Computed values

| Crystal | Symmetry | Theory | Theoretical band gap E_g [eV] |
|---|---|---|---|
| SnTeO4F2 | P-421m | HSEsol | 3.61 |